CN(ads) layer on hex-MoSi2(10-11) (Si-term.), simulation cell of 1.07 nm² in the surface plane by r²SCAN+rVV10//rev-vdW-DF2 (remark: not checked against measurements; the surface itself rearranges; at best metastable in rev-vdW-DF2; lies above a mixture of thinner and denser layers in rev-vdW-DF2; may be far too high, as forms that rebuild the surface were set aside) -> mean formation energy per adsorbate (9.4 per nm², against CH4(g), NH3(g) and H2(g)) 2.85 eV
H-terminated Si(100)-(2×1) (one H per dimer atom), reacted SF4 (split into F2S (on Si) and 2 × F (on Si)), 0.85 nm⁻² coverage by r²SCAN on r²SCAN+rVV10 geometries (remark: other products may be lower) -> shift of the vacuum level by the adsorbate (relative to the adsorbate-free surface) 0.53 eV
dissociative electron ionisation of an isolated BH(NH2) molecule into BH⁺, neutral NH2 and 2 outgoing electrons by PBE0-D3(BJ)//ωB97X-D3(BJ) (remark: not checked against measurements) -> thermochemical threshold energy at 0 K 14.86 eV
Al vacancy on Al/Cu-terminated D513 Cu2Al3(11-20), surface reconstruction not considered by RPBE (remark: the same calculation in r2SCAN missed its lab check on pure metals' adatoms; this ideal face wouldn't be stable in equilibrium) -> migration barrier (along [001]) 0.64 eV, activation energy of diffusion, formation plus migration (along [001], stoichiometric crystal at 300 °C) 1.21 eV, migration barrier (across [001]) 0.84 eV, activation energy of diffusion, formation plus migration (across [001], stoichiometric crystal at 300 °C) 1.41 eV
non-crystalline In–Ga–Zn oxide with [In]:[Ga]:[Zn] = 2:1:3, O atom (bonded to 1 In and 3 Zn; 3.24 Å from the defect) at interstitial H (charge -1; as H on metal; nearest metals In at 1.8 Å, In at 2.5 Å, In at 2.9 Å, In at 3.2 Å and Zn at 3.3 Å) by DFT-r2SCAN (remark: such values missed their lab check; a learned potential made the glass; usually not the lowest form at this charge) -> quadrupole coupling C_Q of ¹⁷O -2.15 MHz, field-gradient asymmetry η 0.41
a 5-layer stack of WS2 in AbA BcB CaC BcB AbA stacking, sites lettered from the bottom, anions in capitals by rev-vdW-DF2 (remark: not checked against measurements) -> mean electrostatic potential at layer 2's atoms minus layer 1's (from the bottom) -52.2 mV, mean electrostatic potential at layer 3's atoms minus layer 2's (from the bottom) -60.2 mV, mean electrostatic potential at layer 4's atoms minus layer 3's (from the bottom) 60.2 mV, mean electrostatic potential at layer 5's atoms minus layer 4's (from the bottom) 52.2 mV
α-cristobalite SiO2(101) with 4.9 single silanols per nm², band of the bend of CH bonded to two C (mixed with the rock of CH3 bonded to O; the 2nd highest in wavenumber of 7 such; 2 modes per cell) at the reacting site after the step O-H* + SiPh(OMe)3 → O-SiPh(OMe)2* + MeOH, 1.6 nm² cell by rev-vdW-DF2 (remark: such values missed their lab check in r2SCAN+rVV10; the product may have lower forms) -> harmonic wavenumber (intensity-weighted mean) 1171 cm-1
beta-Ga2O3 (C2/m, no. 12), complex of a fluorine dopant on an oxygen site and the gallium vacancy, charge -1, spin 1/2, on the Ga site with 4 O at a mean 1.84 Å and the O site with 3 Ga at a mean 1.91 Å, about Cs symmetry, nucleus: O with 2 Ga at 1.97 to 1.98 Å, with the most spin by r²SCAN on HSE06 geometries (remark: in a test radical the isotropic part was over 25% off the all-electron value) -> isotropic ¹⁷O hyperfine coupling a -102 MHz, axial ¹⁷O hyperfine coupling b (A∥ = a + 2b) -130 MHz